We ran optB86b-vdW on r²SCAN geometries on Co on N's site in TiTaN2 (space group I41/amd) (an ordered alloy) (remark: not checked against measurements) and found that its Co impurity formation energy, referenced to bulk Co and N2 is 4.66 eV. When one H2O molecule in amorphous Si44O66 cell representing SiOₓ at x = 1.5 (lowest-energy solute site in one amorphous cell, centred 2.61 Å from the nearest atom of the solute-free host, minimum solute–host separation r(H–O) = 1.98 Å) is calculated with r²SCAN+rVV10 (remark: not checked against measurements; the glass is a bond-switching model), the E(host + dissolved gas) − E(host) − E(free gas) is -0.65 eV and the zero-point energy (ZPE) contribution to the energy of solution is 0.10 eV. We ran rev-vdW-DF2 on r²SCAN+rVV10 geometries on one Cl2 molecule in hydrogenated amorphous silicon-carbon alloy (a-SiC:H) with 42 at.% H (model composition Si40C44H60) (lowest-energy solute site in one amorphous cell, centred 2.26 Å from the nearest atom of the solute-free host, minimum solute–host separation r(Cl–H) = 2.22 Å) (remark: not checked against measurements; the glass is a bond-switching model; for the intact gas, which may also react with the glass) and found that its E(host + dissolved gas) − E(host) − E(free gas) is 0.42 eV. We ran PBEsol on r²SCAN geometries on an extra In atom in amorphous SiO2 with one OH group to six Si (charge 0, mean over cells' lowest sites) (remark: not checked against measurements; the glass is a bond-switching model) and found that its formation energy with μ_In = E(bulk In) is 2.35 eV and its solution energy relative to a free In atom is -0.38 eV. When one F atom captured by the Ni monovacancy in Ni3Al (trinickel aluminide) (space group Pm-3m) (1 Al and 2 Ni around the F atom, energy to form the vacancy counted, F2 gas as the F source, removed Ni placed in a pure Ni reservoir) is calculated with PBEsol on rescaled r²SCAN geometries (remark: not checked against measurements; run without spin, though r2SCAN would give the crystal moments), the solution energy without ZPE correction is 0.24 eV and the ΔE_sol (with r2SCAN ZPE correction) is 0.25 eV. We ran r²SCAN+rVV10 on one triplet O2 molecule in hydrogenated amorphous silicon nitride (a-SiN:H, 20 at.% H, Si44N62H26 supercell) (lowest-energy solute site in one amorphous cell, centred 3.02 Å from the nearest atom of the solute-free host, minimum solute–host separation r(O–H) = 2.55 Å) (remark: not checked against measurements; the glass is a bond-switching model; the search can miss sites where the gas takes an electron or reacts) and found that its E(host + dissolved gas) − E(host) − E(free gas) is -0.34 eV and its zero-point energy (ZPE) contribution to the energy of solution is 0.01 eV. When a substitutional Cu impurity at the Al site (Cu_Al) in titanium aluminum nitride (Ti2AlN) (space group P63/mmc) is calculated with RPBE on r²SCAN geometries (remark: not checked against measurements), the solution energy of Cu relative to bulk Cu and bulk Al is 0.92 eV. We ran r²SCAN+rVV10 on rescaled r²SCAN geometries on one O atom captured by the C monovacancy in TaC (tantalum carbide) (space group Fm-3m) (O coordinated by 6 Ta, vacancy formation energy included, O from H2O releasing H2, removed C referenced to elemental C) (remark: not checked against measurements) and found that its solution energy without ZPE correction is -0.05 eV and its ΔE_sol (with r2SCAN ZPE correction) is -0.30 eV. We ran optB86b-vdW on r²SCAN geometries on Li on Ru's site in RuAl (space group Pm-3m) (rich limits set by the pure elements or spontaneous vacancies, ignoring other compounds) (remark: not checked against measurements) and found that its E_sol(Li), Ru-rich, μ_Li = E_bulk(Li) is 0.52 eV and its E_sol(Li), Al-rich, μ_Li = E_bulk(Li) is -0.73 eV. We ran DD-PBE0 on r²SCAN geometries on an extra Ru atom in amorphous silicon oxycarbide with 9% C and no H (charge +2, Fermi level at mid-gap, mean over cells' lowest sites) (remark: not checked against measurements; the glass is a bond-switching model; this method may prefer other sites) and found that its solution energy relative to a free Ru atom is 0.25 eV. We ran DD-PBE0 on r²SCAN geometries on interstitially incorporated Cu in amorphous Si3N4 (q = -1, midgap Fermi level, mean over the most stable site in each supercell) (remark: not checked against measurements; a learned potential made the glass; the guest binds to a flaw of the glass in some cells) and found that its solution energy relative to a free Cu atom is -1.49 eV. When interstitial Cl (Cl_i) in intermetallic IrAl (space group Pm-3m) (most stable position, Cl coordination: 2 Al + 2 Ir, Cl precursor: HCl, by-product: H2) is calculated with PBEsol on rescaled r²SCAN geometries (remark: not checked against measurements; the real crystal is probably full of vacancies, unlike this ideal one; the small cell strains the interstitial, raising its energy), the solution energy without ZPE correction is 8.73 eV and the ΔE_sol (with r2SCAN ZPE correction) is 8.76 eV. We ran r²SCAN on r²SCAN+rVV10 geometries on one He atom in a-Si2N2O (lowest-energy solute site in one amorphous cell, centred 2.48 Å from the nearest atom of the solute-free host, minimum solute–host separation r(He–O) = 2.50 Å) (remark: not checked against measurements; a learned potential made the glass) and found that its E(host + dissolved gas) − E(host) − E(free gas) is 0.13 eV. When one Ar atom in amorphous SiO2 of low density (at one cell's lowest site, centred 3.37 Å from the nearest atom of the undisturbed glass, closest contact Ar to O 3.38 Å) is calculated with rev-vdW-DF2 on r²SCAN+rVV10 geometries (remark: not checked against measurements; the glass is a bond-switching model), the E(host + dissolved gas) − E(host) − E(free gas) is -0.19 eV. We ran r²SCAN+rVV10 on r²SCAN geometries on normal-density amorphous SiO2 prepared by bond switching with a single Al interstitial (charge state 0, ground-state site in each structural model, averaged over models) (remark: not checked against measurements; the glass is a bond-switching model) and found that its formation energy with μ_Al = E(bulk Al) is 1.66 eV and its solution energy relative to a free Al atom is -2.08 eV. When Ar trapped at a vacancy of Ni in NiAl (space group Pm-3m) (Ar next to 8 Al and 6 Ni, including the vacancy's formation, Ar taken from Ar gas, removed Ni referred to the pure element) is calculated with r2SCAN (remark: not checked against measurements), the solution energy without ZPE correction is 8.57 eV and the solution energy E_sol including zero-point energy is 8.61 eV. When one triplet O2 molecule in hydrogenated amorphous silicon carbonitride (SiCN:H) with 21% H (modelled as Si46N32C26H28) (at one cell's lowest site, centred 2.13 Å from the nearest atom of the undisturbed glass, closest contact O to H 2.39 Å) is calculated with r²SCAN on r²SCAN+rVV10 geometries (remark: not checked against measurements; the glass is a bond-switching model; bonds of the glass change; the search can miss sites where the gas takes an electron or reacts; for the intact gas, which may also react with the glass), the E(host + dissolved gas) − E(host) − E(free gas) is -0.02 eV. We ran RPBE on r²SCAN geometries on Zr on Al's site in CuAl2 (space group I4/mcm) (rich limits set by the pure elements or spontaneous vacancies, ignoring other compounds) (remark: not checked against measurements) and found that its E_sol(Zr), Cu-rich, μ_Zr = E_bulk(Zr) is -0.84 eV and its E_sol(Zr), Al-rich, μ_Zr = E_bulk(Zr) is -0.61 eV. We ran PBE0-D3(BJ) on r²SCAN+rVV10 geometries on one N2 molecule in a-HfSiO4 (lowest-energy solute site in one amorphous cell, centred 2.97 Å from the nearest atom of the solute-free host, minimum solute–host separation r(N–Hf) = 2.65 Å) (remark: not checked against measurements; a learned potential made the glass) and found that its E(host + dissolved gas) − E(host) − E(free gas) is -0.34 eV. We ran rev-vdW-DF2 on r²SCAN+rVV10 geometries on one He atom in phosphosilicate glass with one P to eight Si (modelled as Si32P4O74) (at one cell's lowest site, centred 2.97 Å from the nearest atom of the undisturbed glass, closest contact He to O 2.98 Å) (remark: not checked against measurements; the glass is a bond-switching model) and found that its E(host + dissolved gas) − E(host) − E(free gas) is -0.05 eV. When one CO molecule in carbon-doped oxide (SiCOH) with one CH3 for every three Si (amorphous Si30C10O55H30 model) (lowest-energy solute site in one amorphous cell, centred 3.03 Å from the nearest atom of the solute-free host, minimum solute–host separation r(C–H) = 2.91 Å) is calculated with rev-vdW-DF2 on r²SCAN+rVV10 geometries (remark: not checked against measurements; the glass is a bond-switching model), the E(host + dissolved gas) − E(host) − E(free gas) is -0.22 eV. When interstitially incorporated Ru in amorphous WSi2 (atom relaxed after insertion at the largest voids, unweighted mean over sites) is calculated with RPBE on r²SCAN geometries (remark: not checked against measurements; a learned potential made the glass), the formation energy with μ_Ru = E(bulk Ru) is -1.26 eV. We ran HSE06 on r²SCAN geometries on an extra Al atom in organosilicate glass (SiCOH), CH2 bridge fraction 25% (q = +2, midgap Fermi level, mean over the most stable site in each supercell) (remark: not checked against measurements; the glass is a bond-switching model) and found that its solution energy relative to a free Al atom is 0.50 eV. When one Xe atom in Si32C16O48H32 model of organosilicate glass (SiCOH) in which one bridge in four is CH2 (lowest-energy solute site in one amorphous cell, centred 2.72 Å from the nearest atom of the solute-free host, minimum solute–host separation r(Xe–H) = 2.89 Å) is calculated with PBE0-D3(BJ) on r²SCAN+rVV10 geometries (remark: not checked against measurements; the glass is a bond-switching model), the E(host + dissolved gas) − E(host) − E(free gas) is -0.26 eV. We ran PBEsol on rescaled r²SCAN geometries on one B atom captured by the Rh monovacancy in RhAl (rhodium aluminide) (space group Pm-3m) (B with 8 Al and 6 Rh neighbors, incl. vacancy formation, μ_B from α-rhombohedral B, μ_Rh from pure Rh) (remark: not checked against measurements) and found that its solution energy without ZPE correction is 4.29 eV. When a substitutional Cr impurity at the Sc site (Cr_Sc) in Al3Sc (scandium trialuminide) (space group Pm-3m) (rich limits from the elemental reference phases or the onset of spontaneous vacancy formation, neglecting secondary compound phases) is calculated with RPBE on r²SCAN geometries (remark: not checked against measurements), the E_sol(Cr), Al-rich, μ_Cr = E_bulk(Cr) is 0.19 eV and the E_sol(Cr), Sc-rich, μ_Cr = E_bulk(Cr) is 1.94 eV. When interstitially incorporated Ru in amorphous Si2N2O (q = +2, midgap Fermi level, mean over the most stable site in each supercell) is calculated with r2SCAN (remark: not checked against measurements; a learned potential made the glass; the guest binds to a flaw of the glass in some cells), the formation energy with μ_Ru = E(bulk Ru) is 5.23 eV and the solution energy relative to a free Ru atom is -1.04 eV. When S trapped at a vacancy of Co in CoAl (space group Pm-3m) (S next to 8 Al and 6 Co, including the vacancy's formation, S taken from H2S with release of H2, removed Co referred to the pure element) is calculated with r2SCAN (remark: not checked against measurements; run without spin, though r2SCAN would give the crystal moments), the solution energy without ZPE correction is 3.61 eV and the solution energy E_sol including zero-point energy is 3.51 eV. When a substitutional Co impurity at the Ru site (Co_Ru) in intermetallic RuTi (space group Pm-3m) (rich limits from the elemental reference phases or the onset of spontaneous vacancy formation, neglecting secondary compound phases) is calculated with RPBE on r²SCAN geometries (remark: not checked against measurements), the E_sol(Co), Ru-rich, μ_Co = E_bulk(Co) is 0.88 eV and the E_sol(Co), Ti-rich, μ_Co = E_bulk(Co) is -0.60 eV. We ran PBE0-D3(BJ) on r²SCAN+rVV10 geometries on one Ne atom in a-AlN (lowest-energy solute site in one amorphous cell, centred 2.26 Å from the nearest atom of the solute-free host, minimum solute–host separation r(Ne–N) = 2.39 Å) (remark: not checked against measurements; a learned potential made the glass) and found that its E(host + dissolved gas) − E(host) − E(free gas) is 1.14 eV. We ran RPBE on rescaled r²SCAN geometries on interstitial Cl (Cl_i) in intermetallic ScAl (space group Pm-3m) (ground-state configuration, Cl adjacent to 2 Al and 4 Sc, Cl2 gas as the Cl reservoir) (remark: not checked against measurements) and found that its solution energy without ZPE correction is 1.26 eV and its ΔE_sol (with r2SCAN ZPE correction) is 1.30 eV. We ran RPBE on rescaled r²SCAN geometries on interstitial F (F_i) in Al (aluminum) (space group Fm-3m) (most stable position, F coordination: 4 Al, F source: F2(g)) (remark: not checked against measurements) and found that its solution energy without ZPE correction is -1.74 eV and its ΔE_sol (with r2SCAN ZPE correction) is -1.73 eV.